DFT results

[DFT-PBE] rhombohedral BaCe2Rh6 [R-3m]: density = 10.07 g/cm³, energy above competing phases = 47 meV/atom, cohesive energy = 5.50 eV/atom, states at Fermi level = 1.04 per eV per atom
[DFT (r2SCAN)] orthorhombic CsSrHfF7 [Imma], NM calculation: volume = 18.5 Å³/atom